{"formula": "In2BAsSb2", "sg": "I-4m2", "xc": "PET-OMat-S (machine-learned potential)", "Voigt–Reuss–Hill shear modulus [GPa]": 24.56, "E_Hill [GPa]": 63.96, "elastic stiffness c11 [GPa]": 82.10, "elastic stiffness c12 [GPa]": 34.75, "elastic stiffness c13 [GPa]": 41.75, "elastic stiffness c33 [GPa]": 84.55}
{"formula": "cubic NaLi2P", "sg": "Fm-3m", "xc": "DFT (LDA)", "electron band mass [mₑ]": 0.30}
{"formula": "TaAl3", "sg": "P4/mmm", "xc": "DFT-PBEsol", "mass per unit volume [g cm⁻³]": 6.630, "average distance from each atom to its closest neighbor [Å]": 2.781, "a-axis length [Å]": 2.781, "cell parameter along the c axis [Å]": 8.480, "average distance from the Al site to its 8 nearest neighbors [Å]": 2.832, "experiment": "TaAl3 (I4/mmm): density = 7.02 g/cm³ (298 K)"}
{"formula": "orthorhombic W2IrCu", "sg": "Pmm2", "xc": "PET-OMat-S (machine-learned potential)", "Voigt–Reuss–Hill shear modulus [GPa]": 98.92, "E_Hill [GPa]": 264.3, "Poisson's ratio (Hill)": 0.336, "polycrystalline longitudinal elastic wave velocity v_l [km/s]": 4.769, "isotropic aggregate V_S [km/s]": 2.369, "Debye temperature from elastic wave velocities [K]": 323.2}
{"formula": "SiO2", "sg": "Cc", "xc": "DFT-PBEsol", "Voigt–Reuss–Hill shear modulus [GPa]": 22.85, "E_Hill [GPa]": 47.97, "Poisson's ratio (Hill)": 0.050, "polycrystalline longitudinal elastic wave velocity v_l [km/s]": 4.742, "isotropic aggregate V_S [km/s]": 3.264, "experiment": "SiO2 (amorphous): Poisson's ratio = 0.17, transverse speed of sound = 3.8 km/s (298 K); SiO2 (amorphous, glass): shear modulus = 31 GPa; SiO2 (amorphous, vitreous silica): Young's modulus = 75 GPa; SiO2 (α-quartz, P3121): longitudinal speed of sound = 6.05 km/s (298 K)"}
{"formula": "Ag", "sg": "Fm-3m", "xc": "DFT-PBEsol", "K_0 [GPa]": 120, "experiment": "bulk modulus = 103 GPa (fcc, isothermal)"}
{"formula": "cubic LiAg7", "sg": "Fm-3m", "xc": "MACE-MPA-0 (machine-learned potential)", "remark": "without LO-TO splitting", "highest optical phonon frequency at Γ [cm-1]": 260}
{"formula": "hexagonal HfTi2NbN4", "sg": "P-6m2", "xc": "PET-OMAD-S (machine-learned potential)", "Voigt–Reuss–Hill shear modulus [GPa]": 142.3, "E_Hill [GPa]": 360.5, "elastic stiffness c11 [GPa]": 472.5, "elastic stiffness c12 [GPa]": 164.4, "elastic stiffness c13 [GPa]": 137.9, "elastic stiffness c33 [GPa]": 497.1}